According to DD-r2SCAN, interstitial H next to interstitial N in wurtzite GaN in P63mc (net spin 0 μB at charge +2 and 1 μB at charge +1) (remark: a lower electronic state was found; the pair isn't bound at some charges; such values missed their lab check) has a structural relaxation energy of the q = +2 state from the atomic positions of the q = +1 state of 0.77 eV, a SHR in charge state +2, from the geometry of charge state +1 of 23, an effective vibrational energy ħΩ of the charge +2 state along the +2/+1 configuration coordinate of 29 meV, a structural relaxation energy of the q = +1 state from the atomic positions of the q = +2 state of 1.10 eV, a SHR in charge state +1, from the geometry of charge state +2 of 26 and an effective vibrational energy ħΩ of the charge +1 state along the +2/+1 configuration coordinate of 40 meV.
According to HISS, a defect pair of Zr-site Al and an interstitial H atom (Al(Zr)–Hᵢ) in ordered Hf₀.₅Zr₀.₅O₂ in Pc (net spin 0 μB at charge 0 and 1 μB at charge -1) (remark: one charge is never the lowest (negative U); such values missed their lab check) has a structural relaxation energy of the q = 0 state from the atomic positions of the q = -1 state of 1.11 eV, a SHR in charge state 0, from the geometry of charge state -1 of 23, an effective vibrational energy ħΩ of the charge 0 state along the 0/-1 configuration coordinate of 42 meV and an effective vibrational energy ħΩ of the charge -1 state along the 0/-1 configuration coordinate of 40 meV.
At the r2SCAN meta-GGA level, vanadium (V, which isn't a vacancy) on Si's site next to interstitial H in 4H-SiC in P63mc (on the quasi-cubic site of Si, net spin 1 μB at charge +1 and 2 μB at charge 0) (remark: such values missed their lab check) shows a structural relaxation energy of the q = +1 state from the atomic positions of the q = 0 state of 0.44 eV, a SHR in charge state +1, from the geometry of charge state 0 of 12, an effective vibrational energy ħΩ of the charge +1 state along the +1/0 configuration coordinate of 32 meV, a structural relaxation energy of the q = 0 state from the atomic positions of the q = +1 state of 0.45 eV, a SHR in charge state 0, from the geometry of charge state +1 of 13 and an effective vibrational energy ħΩ of the charge 0 state along the +1/0 configuration coordinate of 30 meV.
According to DD-r2SCAN, a defect pair of Al-site Ge and an O vacancy (Ge(Al)–V(O)) in alpha-aluminum(III) oxide (net spin 1 μB at charge 0 and 0 μB at charge -1) (remark: such values missed their lab check) has a structural relaxation energy of the q = 0 state from the atomic positions of the q = -1 state of 1.35 eV, a SHR in charge state 0, from the geometry of charge state -1 of 24, an effective vibrational energy ħΩ of the charge 0 state along the 0/-1 configuration coordinate of 48 meV, a structural relaxation energy of the q = -1 state from the atomic positions of the q = 0 state of 1.40 eV, a SHR in charge state -1, from the geometry of charge state 0 of 24 and an effective vibrational energy ħΩ of the charge -1 state along the 0/-1 configuration coordinate of 50 meV.